Computed values

At the hybrid DFT (HSE06) level, NaH2BCO5 [P-1, no. 2] shows a calculated direct gap Eg^dir of 7.29 eV.
According to DFT (r2SCAN), hexagonal Laves phase MoBe2 has a net magnetization of 0.00 μ_B/atom.
At the r2SCAN+rVV10 level, PtAuAl3 [P3m1, no. 156] shows a net magnetization of 0.00 μ_B/atom.
According to DFT (r2SCAN), Cs2GeSi [C2/c, no. 15] (no spin) has a heat of formation of -0.23 eV/atom.
According to r2SCAN+rVV10, Mn2ScO5(OH) [Cm, no. 8] has a heat of formation of -2.40 eV/atom.
At the DFT (r2SCAN) level, Li2MgSi [P63mc] shows a calculated density of 1.60 g/cm³, a decomposition energy ΔEd (compound minus competing phases) of -26 meV per atom, an E_coh of 2.66 eV/atom and a total DOS at the Fermi energy of 0.07 per eV per atom.
According to DFT (r2SCAN), CaFe4S2 [P4_2/mnm, no. 136] has a calculated electronic band gap of 0.00 eV.
At the DFT (r2SCAN) level, LiEuF3 [P6_3/m, no. 176] shows a heat of formation of -3.66 eV/atom.
According to r2SCAN+U, Na2WTcO6 [Fm-3m, no. 225] has a calculated density of 6.07 g/cm³, a decomposition energy ΔEd (compound minus competing phases) of 32 meV per atom and a total DOS at the Fermi energy of 0.08 per eV per atom.
According to DFT (r2SCAN), TiMnCo [Imma, no. 74] has a mean atomic volume of 13.5 Å^3/atom.
At the r2SCAN+D4 level, MoOF3 [I4mm] shows a heat of formation of -2.50 eV/atom.
At the DFT-PBE level, CePt [Pm-3m, no. 221] shows a calculated density of 12.18 g/cm³, a decomposition energy ΔEd (compound minus competing phases) of 123 meV per atom, an E_coh of 5.90 eV/atom and a total DOS at the Fermi energy of 3.32 per eV per atom.